Calculated properties

Crystal  Symmetry  Method  Result
Tl3Sr2PaTe6  C2/m  HSE06  calculated smallest valence-to-conduction band separation at the same k-point 1.66 eV; calculated band gap including spin-orbit coupling 1.39 eV; calculated smallest direct gap including spin–orbit coupling (SOC) 1.56 eV
LaAg<sub>2</sub>Cl<sub>5</sub>  C2/c  HSE06  calculated smallest valence-to-conduction band separation at the same k-point 4.31 eV; calculated band gap including spin-orbit coupling 4.17 eV
C<sub>10</sub>H<sub>13</sub>Cl<sub>2</sub>N<sub>3</sub>O<sub>4</sub>  P-1  HSE06  calculated smallest valence-to-conduction band separation at the same k-point 4.37 eV; calculated band gap including spin-orbit coupling 4.30 eV
CdPaBr<sub>6</sub>  C2/m  r2SCAN+rVV10  calculated smallest valence-to-conduction band separation at the same k-point 1.01 eV; calculated band gap including spin-orbit coupling 0.86 eV